Relaxed structures from a DFT study of these cases:
- the reaction Cu(NH3)* + NH3(g) → Cu(NH3)2* at a top Cu atom (originally bonded to 3 Cl) on CuCl(110)
- the reaction Cu(NH3)2* + Cl* → Cu vacancy + CuCl(NH3)2(g) at a top Cu atom (originally bonded to 3 Cl) on CuCl(110)
- the reaction Cu* + Cl* → Cu vacancy + CuCl(g) at a top Cu atom (originally bonded to 3 Cl) on CuCl(110)
- the reaction Cu* + Cl* + 2 NH3(g) → Cu vacancy + CuCl(NH3)2(g) at a top Cu atom (originally bonded to 3 Cl) on CuCl(110)
- the etch reaction CuCl(s) + 2 NH3(g) → CuCl(NH3)2(g) of bulk CuCl (F-43m)
- a top Cu atom (originally bonded to 3 Cl) carrying 1 NH3 on CuCl(110)
- a top Cu atom (originally bonded to 3 Cl) carrying 2 NH3 on CuCl(110)

They can include metastable forms and reference structures, such as a clean host or a free molecule. Learned potentials proposed many of the starting structures, and made any amorphous part.

A slab (Cl40Cu40H6N2), relaxed in r2SCAN+rVV10 with the first 32 atoms held:
88
Lattice="13.0353 0 0 -4.3451 12.2898 0 0 0 27.5" pbc="T T F"
Cl 12.092 0.632 6
Cl 7.573 3.756 6.148
Cl -0.889 9.803 6.06
Cl 0.627 3.82 6.333
Cl 3.107 6.953 6.313
Cl 5.099 0.715 6.448
Cl 9.608 7.147 6.45
Cl 5.309 10.296 6.463
Cu 8.016 5.711 7.099
Cu 1.366 5.764 7.077
Cu 10.294 0.225 7.222
Cu 11.758 2.483 7.181
Cu 5.871 2.699 7.224
Cu 3.611 8.974 7.188
Cu -2.691 9.455 7.328
Cu -1.094 11.67 7.266
Cu 2.145 3.43 7.918
Cu 6.045 8.844 7.964
Cu 6.531 0.424 8.143
Cu -1.965 7.074 8.071
Cl 1.945 0.923 8.221
Cl 4.275 4.064 8.2
Cu 4.342 6.754 8.201
Cu 12.612 0.35 8.257
Cu 8.169 3.28 8.26
Cl 10.572 4.003 8.264
Cu -0.366 9.421 8.283
Cl 8.449 10.142 8.255
Cl 1.986 10.181 8.281
Cl 8.697 0.835 8.622
Cl 6.624 6.789 8.587
Cl 0.17 7.002 8.607
Cu 11.797 2.798 9.719
Cu 5.56 2.976 9.746
Cu 3.258 9.029 9.753
Cu -1.222 12.178 9.844
Cu -3.212 9.301 9.852
Cl 0.965 3.734 10.037
Cl 5.414 9.912 10.117
Cl 5.353 0.709 10.235
Cl 9.862 6.957 10.194
Cl 3.243 6.817 10.261
Cl 11.851 0.632 10.377
Cl 7.641 3.793 10.388
Cl -1.061 9.958 10.391
Cu 1.081 5.945 10.679
Cu 5.238 12.078 10.726
Cu 7.888 6.035 10.866
Cl 4.423 3.732 11.806
Cl 11.044 3.873 11.896
Cl 2.255 9.878 11.895
Cl 8.599 9.955 11.944
Cl 2.255 0.75 11.973
Cu 2.177 3.78 11.983
Cl -0.182 7.036 12.247
Cl 6.34 7.026 12.22
Cu 6.228 9.466 12.189
Cu 6.099 0.146 12.268
Cu 0.13 0.176 12.331
Cl 8.462 0.909 12.304
Cu 10.454 6.255 12.307
Cu 3.978 5.848 12.354
Cu 0.123 9.597 12.517
Cu 8.956 3.974 12.563
Cu -0.665 2.571 13.246
Cu 1.543 5.911 13.203
Cu 9.656 8.529 13.247
Cu 5.228 11.554 13.234
Cu 3.884 9.303 13.272
Cu -0.54 12.106 13.299
Cu 8.142 6.273 13.392
Cl 11.725 0.6 14.005
Cl 1.077 3.778 13.996
Cl -1.481 9.962 13.999
H 4.686 3.067 14.051
Cl 7.456 4.145 14.113
Cl 3.265 7.086 14.079
Cl 5.676 0.076 14.442
Cl 10.025 6.795 14.537
Cl 5.713 9.783 14.45
N 4.342 3.007 15.013
H 0.82 0.544 15.129
Cu 3.035 1.642 15.175
H 4.009 3.939 15.248
H -2.361 11.723 15.426
N 1.692 0.388 15.64
H 5.167 2.823 15.578
H 1.461 0.421 16.629

A slab (Cl40Cu40H6N2), relaxed in r2SCAN+rVV10 with the first 32 atoms held:
88
Lattice="13.0353 0 0 -4.3451 12.2898 0 0 0 27.5" pbc="T T F"
Cl 12.092 0.632 6
Cl 7.573 3.756 6.148
Cl -0.889 9.803 6.06
Cl 0.627 3.82 6.333
Cl 3.107 6.953 6.313
Cl 5.099 0.715 6.448
Cl 9.608 7.147 6.45
Cl 5.309 10.296 6.463
Cu 8.016 5.711 7.099
Cu 1.366 5.764 7.077
Cu 10.294 0.225 7.222
Cu 11.758 2.483 7.181
Cu 5.871 2.699 7.224
Cu 3.611 8.974 7.188
Cu -2.691 9.455 7.328
Cu -1.094 11.67 7.266
Cu 2.145 3.43 7.918
Cu 6.045 8.844 7.964
Cu 6.531 0.424 8.143
Cu -1.965 7.074 8.071
Cl 1.945 0.923 8.221
Cl 4.275 4.064 8.2
Cu 4.342 6.754 8.201
Cu 12.612 0.35 8.257
Cu 8.169 3.28 8.26
Cl 10.572 4.003 8.264
Cu -0.366 9.421 8.283
Cl 8.449 10.142 8.255
Cl 1.986 10.181 8.281
Cl 8.697 0.835 8.622
Cl 6.624 6.789 8.587
Cl 0.17 7.002 8.607
Cu 11.809 2.8 9.709
Cu 5.445 2.86 9.743
Cu 3.257 9.012 9.733
Cu 3.32 0.103 9.827
Cu -3.219 9.302 9.858
Cl 0.977 3.714 10.04
Cl 9.839 6.99 10.197
Cl 5.406 9.899 10.155
Cl 5.484 0.668 10.305
Cl 3.249 6.809 10.257
Cl 11.827 0.639 10.355
Cl 7.577 3.813 10.361
Cl -1.09 10.059 10.357
Cu 1.128 5.913 10.665
Cu 5.055 12.022 10.735
Cu 7.88 6.032 10.866
Cl 4.445 3.737 11.837
Cl 2.225 0.846 11.94
Cl 11.029 3.869 11.871
Cl 2.101 9.761 11.875
Cl 8.616 10.018 11.932
Cu 2.205 3.719 12
Cl -0.215 6.902 12.244
Cl 6.321 7.034 12.214
Cu 6.269 9.466 12.23
Cu 0.101 0.159 12.266
Cl 8.742 1.167 12.312
Cu 10.321 6.103 12.293
Cu 8.865 3.885 12.449
Cu 4.014 5.856 12.361
Cu -0.253 9.183 12.355
Cu 2.829 11.801 12.523
Cu 3.88 0.267 13.248
Cu -0.72 2.545 13.209
Cu 1.603 5.87 13.2
Cu 3.827 9.468 13.236
Cu 5.318 11.637 13.237
Cu -2.827 9.185 13.263
Cu 7.994 6.055 13.434
Cl 11.78 0.569 14.041
Cl 1.028 3.764 13.98
Cl 3.259 7.134 14.047
Cl -1.088 10.241 14.143
Cl 5.826 0.376 14.173
Cl 7.531 4.007 14.2
Cl 9.78 7.174 14.22
H 5.011 3.11 14.278
Cl 5.656 9.803 14.449
H 3.981 4.197 14.924
H 0.917 0.681 15.064
N 4.377 3.268 15.062
Cu 3.07 1.897 15.167
H -2.223 11.937 15.451
N 1.771 0.59 15.619
H 4.971 3.316 15.885
H 1.488 0.64 16.594

A slab (Cl40Cu40H6N2), relaxed in r2SCAN+rVV10 with the first 32 atoms held:
88
Lattice="13.0353 0 0 -4.3451 12.2898 0 0 0 27.5" pbc="T T F"
Cl 12.092 0.632 6
Cl 7.573 3.756 6.148
Cl -0.889 9.803 6.06
Cl 0.627 3.82 6.333
Cl 3.107 6.953 6.313
Cl 5.099 0.715 6.448
Cl 9.608 7.147 6.45
Cl 5.309 10.296 6.463
Cu 8.016 5.711 7.099
Cu 1.366 5.764 7.077
Cu 10.294 0.225 7.222
Cu 11.758 2.483 7.181
Cu 5.871 2.699 7.224
Cu 3.611 8.974 7.188
Cu -2.691 9.455 7.328
Cu -1.094 11.67 7.266
Cu 2.145 3.43 7.918
Cu 6.045 8.844 7.964
Cu 6.531 0.424 8.143
Cu -1.965 7.074 8.071
Cl 1.945 0.923 8.221
Cl 4.275 4.064 8.2
Cu 4.342 6.754 8.201
Cu 12.612 0.35 8.257
Cu 8.169 3.28 8.26
Cl 10.572 4.003 8.264
Cu -0.366 9.421 8.283
Cl 8.449 10.142 8.255
Cl 1.986 10.181 8.281
Cl 8.697 0.835 8.622
Cl 6.624 6.789 8.587
Cl 0.17 7.002 8.607
Cu 11.794 2.813 9.734
Cu 3.241 8.973 9.733
Cu 5.543 3.01 9.76
Cu -3.199 9.326 9.856
Cu -1.258 12.165 9.863
Cl 0.971 3.742 10.037
Cl 5.428 9.886 10.13
Cl 5.327 0.746 10.193
Cl 9.831 6.972 10.176
Cl 3.306 6.793 10.311
Cl 11.885 0.645 10.383
Cl 7.624 3.815 10.375
Cl -1.043 9.95 10.396
Cu 1.158 5.963 10.661
Cu 7.803 6.085 10.742
Cu 5.317 12.076 10.686
Cl 2.262 9.97 11.828
Cl 4.463 3.712 11.898
Cl 10.976 3.873 11.889
Cl 8.643 9.983 11.945
Cl 2.277 0.736 11.997
Cu 2.217 3.768 11.955
Cu 6.052 0.22 12.223
Cl 8.493 0.922 12.245
Cl -0.179 7.01 12.215
Cu 6.313 9.486 12.185
Cu 10.429 6.273 12.255
Cl 6.389 6.994 12.271
Cu 0.171 0.162 12.417
Cu 8.873 3.437 12.502
Cu 0.168 9.461 12.497
Cu 4.025 5.729 12.655
Cu -0.751 2.533 13.187
Cu 8.117 5.748 13.224
Cu 1.531 5.852 13.216
Cu 3.938 9.545 13.17
Cu 5.453 11.671 13.205
Cu -0.545 11.911 13.235
Cu 9.931 8.743 13.258
Cl 1.012 3.751 13.933
Cl 11.72 0.573 14.034
Cl 3.137 7.263 13.988
Cl -1.307 9.896 14.108
Cl 7.469 3.804 14.172
Cl 5.628 0.221 14.376
Cl 9.787 6.815 14.364
Cl 5.714 9.787 14.44
H 4.721 2.411 14.606
H 3.253 3.15 14.639
H 6.016 7.002 14.771
N 4.159 3.105 15.106
Cu 5.043 4.778 15.152
N 5.867 6.438 15.607
H 3.988 2.714 16.028
H 6.779 6.306 16.038
H 5.301 7.005 16.232

A slab (Cl40Cu40H6N2), relaxed in r2SCAN+rVV10 with the first 32 atoms held:
88
Lattice="13.0353 0 0 -4.3451 12.2898 0 0 0 27.5" pbc="T T F"
Cl 12.092 0.632 6
Cl 7.573 3.756 6.148
Cl -0.889 9.803 6.06
Cl 0.627 3.82 6.333
Cl 3.107 6.953 6.313
Cl 5.099 0.715 6.448
Cl 9.608 7.147 6.45
Cl 5.309 10.296 6.463
Cu 8.016 5.711 7.099
Cu 1.366 5.764 7.077
Cu 10.294 0.225 7.222
Cu 11.758 2.483 7.181
Cu 5.871 2.699 7.224
Cu 3.611 8.974 7.188
Cu -2.691 9.455 7.328
Cu -1.094 11.67 7.266
Cu 2.145 3.43 7.918
Cu 6.045 8.844 7.964
Cu 6.531 0.424 8.143
Cu -1.965 7.074 8.071
Cl 1.945 0.923 8.221
Cl 4.275 4.064 8.2
Cu 4.342 6.754 8.201
Cu 12.612 0.35 8.257
Cu 8.169 3.28 8.26
Cl 10.572 4.003 8.264
Cu -0.366 9.421 8.283
Cl 8.449 10.142 8.255
Cl 1.986 10.181 8.281
Cl 8.697 0.835 8.622
Cl 6.624 6.789 8.587
Cl 0.17 7.002 8.607
Cu 11.797 2.812 9.732
Cu 3.245 8.977 9.734
Cu 5.544 3.009 9.76
Cu -3.2 9.323 9.856
Cu -1.256 12.175 9.866
Cl 0.973 3.741 10.039
Cl 5.429 9.887 10.131
Cl 5.329 0.746 10.196
Cl 9.829 6.97 10.177
Cl 3.303 6.795 10.308
Cl 11.887 0.644 10.383
Cl 7.628 3.812 10.376
Cl -1.045 9.955 10.395
Cu 1.15 5.964 10.66
Cu 7.796 6.086 10.735
Cu 5.314 12.076 10.686
Cl 2.262 9.973 11.83
Cl 4.465 3.716 11.897
Cl 10.986 3.872 11.89
Cl 8.646 9.98 11.943
Cl 2.276 0.739 11.999
Cu 2.22 3.769 11.956
Cu 6.061 0.21 12.225
Cl 8.494 0.922 12.246
Cl -0.183 7.014 12.215
Cu 6.311 9.486 12.186
Cu 10.43 6.263 12.256
Cl 6.383 6.995 12.266
Cu 0.167 0.159 12.411
Cu 8.881 3.45 12.499
Cu 0.158 9.473 12.481
Cu 4.026 5.737 12.648
Cu -0.743 2.532 13.194
Cu 8.11 5.753 13.222
Cu 1.53 5.856 13.212
Cu 3.936 9.542 13.175
Cu 5.45 11.671 13.209
Cu -0.541 11.935 13.241
Cu -3.08 8.772 13.265
Cl 1.016 3.756 13.936
Cl 11.723 0.572 14.036
Cl 3.134 7.265 13.988
Cl -1.29 9.91 14.118
Cl 7.473 3.805 14.167
Cl 5.633 0.229 14.38
Cl 9.774 6.834 14.351
Cl 5.715 9.788 14.441
H 4.73 2.422 14.605
H 3.261 3.16 14.633
H 6.011 7.018 14.773
N 4.165 3.115 15.102
Cu 5.048 4.788 15.153
N 5.871 6.447 15.607
H 3.992 2.725 16.024
H 6.788 6.314 16.028
H 5.311 7.008 16.242
